[r²SCAN] Zr6CN2 (P-31m), (10-10) surface, 4.9 Å film: calculated band gap Eg = 0.00 eV
[HSE] CuLuO2 (R-3m), Hf-on-Lu substitution (Hf_Lu), 1 in 7: calculated largest energy gap near the Fermi level = 3.648 eV, calculated gap between the highest occupied and lowest unoccupied levels = 0.000 eV
[GGA-PBEsol] PdS2V(11-20) surface (P-6m2), 7.7 Å film: E_vac − EF = 4.59 eV
[PET-MAD-S 1.6 (machine-learned potential)] Ag2MgSrZn2(10-10) surface (P-3m1), 11.7 Å film: surface energy σ = 0.99 J m⁻²
[rVV10] 1T-platinum diselenide (P-3m1), Sb-on-Pt substitution (Sb_Pt), 1 in 9: substitution energy E_sub = 0.84 eV
[r²SCAN+SOC] AlGaPt2Sr(1 0 0) surface (I-4m2), 4.2 Å film (remark: doubtful): DOS within ~0.2 eV of EF = 0.615 states/eV per atom
[HISS] ordered Sc0.5In0.5N(0 1 0) surface (Pmma), 8.1 Å film: calculated Eg (direct) = 1.190 eV
[r²SCAN] MnPt2Sc(1 0 0) surface (I4/mmm), 8.2 Å film: E_vac − EF = 4.14 eV